monoclinic Y₄Se₃O₂ (C2/m), phosphorus atom occupying a selenium lattice site (6-fold site), on 1 of 9 sublattice sites; DFT (PBEsol); energy of substitution -0.07 eV
CaAuCu4 (F-43m); DFT (r2SCAN); a-axis length 7.096 Å
(001) tetragonal TiPtAu surface (P4/nmm), film thickness 8.5 Å; hybrid DFT (HSE06); calculated electronic band gap 0.00 eV
monoclinic magnesium sesquicarbide (Mg₂C₃) (C2/m), antimony atom occupying a magnesium lattice site, on 1 of 24 sublattice sites; WC (remark: doubtful: it includes the strain energy of another functional's geometry); energy of substitution 4.19 eV